Simulation summary

- atomic S adsorbed on hydroxylated anatase TiO2(001), with 4.7 terminal OH per nm², coverage 0.78 per nm²: r²SCAN+rVV10 (remark: the real surface's reconstruction is left out) deformation energy of the surface 0.82 eV, interaction energy of the strained adsorbate and surface in the distortion/interaction analysis -2.37 eV, nonlocal correlation contribution to the adsorption energy (dispersion) -0.15 eV, ΔZPE_ads 0.05 eV, maximum adsorbate vibrational wavenumber (harmonic approximation) 844 1/cm
- the gas-phase silylation WCl5 + SiH4 → W(SiH3)Cl4 + HCl: transition-state theory with Eckart tunneling on CCSD(T)//ωB97X-D3(BJ) (remark: not checked against measurements; strong spin-orbit coupling is left out; its basis overbinds saddles with such heavy atoms, so the barrier is probably too low) log10 of the bimolecular rate constant in cm³/(molecule·s) at 100 °C (high-pressure limit) -28.8, log10 of the bimolecular rate constant in cm³/(molecule·s) at 200 °C (high-pressure limit) -25.4, log10 of the bimolecular rate constant in cm³/(molecule·s) at 300 °C (high-pressure limit) -23.1, log10 of the bimolecular rate constant in cm³/(molecule·s) at 400 °C (high-pressure limit) -21.5
- gaseous AlMe(NMe2)2, name: bis(dimethylamido)(methyl)aluminium: r²SCAN-D4//ωB97X-D3(BJ) (remark: not checked against measurements) adiabatic IE 7.20 eV
- monoclinic ZnGaInO4 [P2/m, #10], lithium-silicon pair (Li_Zn–Si_Ga), Ga and Zn ordered in rows, charge +1, spin 1/2, about C1 symmetry, nucleus: Zn with 4 O at 1.97 to 2.03 Å, 2.03 Å from the atom with the most spin: hybrid DFT (HSE06) (remark: the isotropic part lacks core polarization) smallest-magnitude principal value of the ⁶⁷Zn hyperfine tensor -12.8 MHz, middle ⁶⁷Zn A-tensor principal value (ordered by magnitude) -13.1 MHz, largest-magnitude principal value of the ⁶⁷Zn hyperfine tensor -15.2 MHz
- initially bare Cu(111), after adsorbing 27.3 O per nm², reaction O(g) → O(surface), 0.66 nm² cell: rev-vdW-DF2//r²SCAN+rVV10 (remark: r2SCAN+rVV10 missed its lab check; a rebuilt layer, which a real surface needn't reach; its electronic state is in doubt) average reaction energy from zero to this coverage -4.42 eV
- a-InGaZnO (In:Ga:Zn = 4:2:3), Zn atom (bonded to 5 O; 3.67 Å from the defect) at an O vacancy holding one H (charge +1; as H on metal; the missing O was bonded to 1 In, 1 Ga and 2 Zn; nearest metals Zn at 1.9 Å, Zn at 2.0 Å, Ga at 2.9 Å, Ga at 3.0 Å and In at 3.7 Å): HSE06 on r²SCAN geometries (remark: such values missed their lab check; a learned potential made the glass; includes a lasting rearrangement of the glass) ⁶⁷Zn NMR quadrupolar coupling parameter C_Q -6.4 MHz
- a-InGaZnO (In:Ga:Zn = 4:1:1), O atom (bonded to 3 In; 3.24 Å from the defect) at an O vacancy (charge +2; the missing O was bonded to 3 In and 1 Ga; nearest metals In at 2.2 Å, In at 2.3 Å, In at 2.4 Å, Ga at 2.4 Å and In at 3.1 Å): HSE06 on r²SCAN geometries (remark: such values missed their lab check; a learned potential made the glass) oxygen-17 quadrupolar coupling C_Q 5.70 MHz
- gas-phase dissociative electron attachment e⁻ + AlMe2(Me-amd) → AlMe(Me-amd)⁻ + CH3, Me-amd: N,N'-dimethylacetamidinato: ωB97M-V//ωB97X-D3(BJ) (remark: not checked against measurements) thermochemical threshold E_th(0 K) 3.34 eV